## WInO₄ [P2₁/c]
SOGGA results
density of states within about 0.4 eV of the Fermi energy: 0.393 states/eV per atom

## La₂PdZn [P2₁/m]
HISS results
density of states within about 0.4 eV of the Fermi energy: 0.700 states/eV per atom

## Rh₃Bi₂S₂ [I2₁3], P-for-S substitution, 1 in 8
PBEsol results
density of states within about 0.4 eV of the Fermi energy: 0.515 states/eV per atom

## Ba₈La [I4/mmm], neutral Ba vacancy (next to 10 Ba and 2 La), 27-atom cell
HISS results
density of states within about 0.4 eV of the Fermi energy: 1.443 states/eV per atom

## hexagonal close-packed aluminium
PBEsol results
density of states within about 0.4 eV of the Fermi energy: 0.426 states/eV per atom

## Pt₂Si (diplatinum silicide) [P6̄2m], Ni-for-Pt substitution (11-fold site), 5.56% Ni
r²SCAN+SOC results
density of states within about 0.4 eV of the Fermi energy: 0.210 states/eV per atom

## A15 triniobium germanide, Sc-for-Nb substitution, 16.7% Sc
LDA results
density of states within about 0.4 eV of the Fermi energy: 1.134 states/eV per atom

## Hf₂VN₃ [P3̄m1], neutral vanadium vacancy, 24-atom cell
PBEsol results
density of states within about 0.4 eV of the Fermi energy: 0.418 states/eV per atom
degree of spin polarisation around E_F: 6.89 %
net spin magnetic moment per cell: 0.929 μ_B
maximum local spin moment: 0.276 μ_B

## YRuP [P-62m]
r2SCAN results
density of states within about 0.4 eV of the Fermi energy: 0.301 states/eV per atom

## InAu₂Bi [Pm], neutral interstitial Au, 24-atom cell
HISS results
density of states within about 0.4 eV of the Fermi energy: 0.309 states/eV per atom

## Hf₂Zr₄Nb₂CN₇ [C2/m], middle pair
r2SCAN results
density of states within about 0.4 eV of the Fermi energy: 0.347 states/eV per atom
pair interaction energy (negative = attractive): 0.102 eV

## Hf4CuGaC2 [P-6m2], neutral Ga-on-Hf antisite (site 2 of 2), 32-atom cell
PBEsol results
density of states within about 0.4 eV of the Fermi energy: 0.446 states/eV per atom